First-principles data

Crystal; Space group; System; Functional; Remark; Result
ilmenite-type ZnTiO3; R-3; -; DFT-LDA; without LO-TO splitting; highest Γ-point phonon frequency 706 cm-1
TiMo; Cmmm; -; GGA-PBE; -; "density ρ 7.481 g/cc; nearest-neighbor distance averaged over all atoms 2.674 angstrom; unit-cell parameter a 3.176 angstrom; length of lattice vector b 4.671 angstrom; c lattice constant 4.304 angstrom; mean bond length between the Ti site and its 8 nearest neighbours 2.749 angstrom"
yttrium scandium nitride (YSc4N5); R-3m, No. 166; -; LAK; -; calculated Eg 0.51 eV
MgZnSi2N4; P21, No. 4; uniaxially strained by -4.5% along [001]; GGA-PBE; -; "distance from silicon to the furthest atom in its first coordination sphere 1.771 angstrom; mean transverse normal strain 1.232 %"
ordered SnSe0.5S1.5; -; isolated sheet, strained +3% along both in-plane axes; revPBE; -; IP 6.65 eV
ordered Ta0.25Nb0.75N; C2/m, No. 12; -; MACE-MPA-0 (machine-learned potential); -; V/N 11.2 Å3/atom
ordered In0.5Ga0.5P; P3m1, No. 156; +3.6% shear, axes [1-100] and [11-20]; GGA-PBEsol; -; "ΔE vs. the undeformed cell 3.591 meV per atom; σ_shear 1.410 GPa"
CsSr2AsCl2; P-6m2, No. 187; +0.75% shear, axes [0001] and [1-100]; GGA-PBEsol; -; "nearest-neighbor distance averaged over all atoms 3.164 angstrom; shortest Cs nearest-neighbour distance 3.379 angstrom; distance from cesium to the furthest atom in its first coordination sphere 3.405 angstrom"
hafnium vanadium oxide (HfV3O8); Pmmm, No. 47; +1.5% biaxial strain parallel to (001); GGA-PBEsol; doubtful; ΔE vs. the undeformed cell 7.942 meV per atom
CdZn3S2Se2; P3m1; -; SCAN; doubtful: it includes the strain energy of another functional's geometry; formation energy from the elements -0.82 eV atom⁻¹
tungsten molybdenum silicide (WMo2Si6); C222, No. 21; -; GGA-PBEsol; -; V/N 13.3 Å3/atom
rubidium mercury chloride (RbHgCl3); Pm-3m, No. 221; -; r²SCAN; -; V/N 29.7 Å3/atom
In5AsSb4; Imm2; on the lattice of Ga5AsSb4; GGA-PBE; -; calculated minimum direct band gap 0.309 eV
zirconium niobium nitride (ZrNbN2); P-6m2, No. 187; +1% biaxial strain parallel to (0001); optB88-vdW; -; V/N 11.6 Å3/atom
Ga2NP; R3m, No. 160; -; DFT-LDA; -; DOS within ~0.2 eV of EF 0.083 states/eV per atom
polar orthorhombic ZrO2; -; -; GGA-PBE; doubtful; average electron effective mass 1.90 m_0